bare (0001) face of beta-Si3N4, C atom (in C10H29N5Ta; bonded to 2 H and N, and to Si of the surface) of reacted Ta(NMe2)5 (split into C8H23N4Ta (on N and Si), H (on N) and C2H6N (on Si)), coverage 0.67 per nm² | HSE06 ΔSCF on r2SCAN+rVV10 geometries (remark: its lab check passed, but had no case like this; the surface is metastable, as it has a lower form; other products may be lower) | C 1s core ionization energy (relative to the vacuum level of the surface with no adsorbate, calibrated using one experimental peak) 290.29 eV
Ge(100)-(2×1) with every dimer capped by one OH and one H, the OH groups aligned on one side of the row, C atom (in CH3; bonded to 3 H, and to Ge of the surface) of reacted InMe3 (split into C2H6In (on O) and CH3 (on Ge)), coverage 0.78 per nm² | r2SCAN ΔSCF on r2SCAN+rVV10 geometries (remark: its lab check passed, but had no case like this; other products may be lower) | C 1s core ionization energy (relative to the vacuum level of the surface with no adsorbate, calibrated using one experimental peak) 288.84 eV
F-capped Si(111) with F bonded 1:1 to the top-layer Si atoms, C atom (bonded to H, N and C; one of 2 alike) of intact adsorbed pyridine, coverage 0.87 per nm² | PBEsol ΔSCF on r2SCAN+rVV10 geometries (remark: an idealized termination; less sure, as electrons probably drifted into a level that the hole pulls down) | C 1s core ionization energy (relative to the vacuum level of the surface with no adsorbate, calibrated using one experimental peak) 292.40 eV
fluorinated (001) surface of monoclinic HfO2 with a bridging F coverage of 7.6 nm⁻², C atom (in C4F5; bonded to 2 F and C; one of 2 alike) of reacted hexafluorobutadiene (split into C4F5 (on Hf and O) and F (on Hf)), coverage 0.95 per nm² | r2SCAN ΔSCF on r2SCAN+rVV10 geometries (remark: its lab check passed, but had no case like this; one of several forms of this termination; the surface is metastable, as it has a lower form; other products may be lower) | C 1s core ionization energy (relative to the vacuum level of the surface with no adsorbate, calibrated using one experimental peak) 295.18 eV
clean Mo(110), C atom (bonded to 3 H and C; one of 6 alike) of intact adsorbed Mo(NtBu)2(NMe2)2, coverage 0.65 per nm² | r2SCAN ΔSCF on r2SCAN+rVV10 geometries (remark: its lab check passed, but had no case like this; at best metastable, as a reacted form is lower) | C 1s core-level binding energy relative to EF (calibrated against one experimental peak) 284.68 eV
a-Ta2O5 (4.7 OH/nm²), C atom (in C3H7AlO; bonded to 3 H and C; 0.7 Å above the adsorbate-free surface's top heavy atom) of the adsorbed product of the step O-H* + O-AlMe(OiPr)* → (O)2Al(OiPr)* + CH4 (earlier: AlMe2(OiPr) monomer binds at O-H and loses Me as CH4), coverage 0.79 per nm² | PBEsol ΔSCF on r2SCAN+rVV10 geometries (remark: its lab check passed, but had no case like this; one small patch, and a learned potential made the glass; the surface is metastable, as it has a lower form; the product may have lower forms) | C 1s core ionization energy (relative to the vacuum level of the surface with no adsorbate, calibrated using one experimental peak) 289.22 eV
SiO2(101) (α-cristobalite, single SiOH: 4.9 nm⁻²), C atom (in C5O5W; bonded to O and W; C-O 1.14 Å, C-W 2.05 Å; one of 4 alike) of the adsorbed product of the step W(CO)6 → W(CO)5* + CO, coverage 0.61 per nm² | PBEsol ΔSCF on r2SCAN+rVV10 geometries (remark: its lab check passed, but had no case like this; the product may have lower forms) | C 1s core ionization energy (relative to the vacuum level of the surface with no adsorbate, calibrated using one experimental peak) 292.34 eV
hydroxylated (-111) surface of monoclinic ZrO2 with 4.5 bridging OH groups per nm², C atom (bonded to H, 2 C and Hf; C-C 1.46 Å, C-Hf 2.42 Å) of intact adsorbed HfCp2Cl2, coverage 0.75 per nm² | r2SCAN ΔSCF on r2SCAN+rVV10 geometries (remark: its lab check passed, but had no case like this; partly dissociated, with a bond stretched by over 18%; at best metastable, as a reacted form is lower; a bond of the surface opens) | C 1s core ionization energy (relative to the vacuum level of the surface with no adsorbate, calibrated using one experimental peak) 288.12 eV
clean wz-ZnO(10-10) surface, C atom (in C3H9Si; bonded to 3 H and Si; C-Si 1.88 Å) of reacted SiMe3Cl (split into C3H9Si (on O) and Cl (on Zn)), coverage 0.75 per nm² | PBEsol ΔSCF on r2SCAN+rVV10 geometries (remark: its lab check passed, but had no case like this; other products may be lower) | C 1s core ionization energy (relative to the vacuum level of the surface with no adsorbate, calibrated using one experimental peak) 289.35 eV
Al2O3(1-102) (α phase, hydroxylated, terminal OH: 4.1 nm⁻², bridging OH: 4.1 nm⁻²), C atom (bonded to H and 2 C; 2.4 Å above the adsorbate-free surface's top heavy atom; one of 2 alike) of intact adsorbed pyridine, coverage 0.82 per nm² | HSE06 ΔSCF on r2SCAN+rVV10 geometries | C 1s core ionization energy (relative to the vacuum level of the surface with no adsorbate, calibrated using one experimental peak) 290.17 eV
clean anatase TiO2(101) surface, C atom (in C4F6; bonded to 2 F and 2 C; one of 2 alike) of reacted hexafluorobutadiene (rearranged), coverage 0.86 per nm² | PBEsol ΔSCF on r2SCAN+rVV10 geometries (remark: its lab check passed, but had no case like this; other products may be lower) | C 1s core ionization energy (relative to the vacuum level of the surface with no adsorbate, calibrated using one experimental peak) 296.17 eV
fully oxygen-covered TiN(111), with the O adatoms extending the N sublattice and a third of them carrying H, C atom (bonded to 2 F, and to O and Ti of the surface) of intact adsorbed CF2, coverage 1.08 per nm² | RPBE ΔSCF on r2SCAN+rVV10 geometries (remark: its lab check passed, but had no case like this; an idealized termination; at best metastable, as a reacted form is lower) | C 1s core-level binding energy relative to EF (calibrated against one experimental peak) 288.62 eV
Ru(0001) surface with a monolayer of hydrogen adsorbed at fcc hollow sites, C atom (in C8H22N2Si; bonded to N and 3 C; C-N 1.48 Å, C-C 1.53 Å) of reacted SiH2(NHtBu)2 (turned into C8H23N2Si (with H from the slab, on Ru)), coverage 0.63 per nm² | RPBE ΔSCF on r2SCAN+rVV10 geometries (remark: its lab check passed, but had no case like this; other products may be lower; the hole is probably overscreened in this small cell; a charge-transfer final state, so the main line may lie higher) | C 1s core-level binding energy relative to EF (calibrated against one experimental peak) 286.62 eV
clean Cu(111), C atom (bonded to 3 H and N; one of 4 alike) of intact adsorbed Hf(NEtMe)4, coverage 0.67 per nm² | RPBE ΔSCF on r2SCAN+rVV10 geometries (remark: its lab check passed, but had no case like this) | C 1s core-level binding energy relative to EF (calibrated against one experimental peak) 285.31 eV
fluorinated bixbyite In2O3(111) at a bridging F coverage of 3.4 nm⁻², C atom (in C5HF6O2; bonded to O and 2 C; one of 2 alike) of reacted hexafluoroacetylacetone (enol) (split into C5HF6O2 (on In) and H (on O)), coverage 0.56 per nm² | r2SCAN ΔSCF on r2SCAN+rVV10 geometries (remark: its lab check passed, but had no case like this; other products may be lower; less sure, as electrons probably drifted into a level that the hole pulls down) | C 1s core ionization energy (relative to the vacuum level of the surface with no adsorbate, calibrated using one experimental peak) 293.05 eV
bare zinc-blende ZnS(110), C atom (bonded to 3 H and C) of intact adsorbed EtSH, coverage 0.82 per nm² | HSE06 ΔSCF on r2SCAN+rVV10 geometries (remark: its lab check passed, but had no case like this) | C 1s core ionization energy (relative to the vacuum level of the surface with no adsorbate, calibrated using one experimental peak) 290.59 eV
clean Pt(111), C atom (bonded to 3 H and C) of intact adsorbed EtOH, coverage 0.94 per nm² | PBEsol ΔSCF on r2SCAN+rVV10 geometries | C 1s core-level binding energy relative to EF (calibrated against one experimental peak) 283.99 eV
clean Co(0001), C atom (bonded to H, 2 C and Ru, and to Co of the surface) of intact adsorbed RuCp2, coverage 1.19 per nm² | RPBE ΔSCF on r2SCAN+rVV10 geometries (remark: its lab check passed, but had no case like this; partly dissociated, with a bond stretched by over 18%; at best metastable, as a reacted form is lower) | C 1s core-level binding energy relative to EF (calibrated against one experimental peak) 284.21 eV
AlN(10-10), with one NH2 on each top Al and one H on each top N, C atom (in C9H17N2Zr; bonded to H, 2 C and Zr; one of 5 alike) of the adsorbed product of the step N-H* + ZrCp(NMe2)3 → N-Zr(C5H5)(NMe2)2* + HNMe2, coverage 1.08 per nm² | r2SCAN ΔSCF on r2SCAN+rVV10 geometries (remark: its lab check passed, but had no case like this; the product may have lower forms) | C 1s core ionization energy (relative to the vacuum level of the surface with no adsorbate, calibrated using one experimental peak) 288.48 eV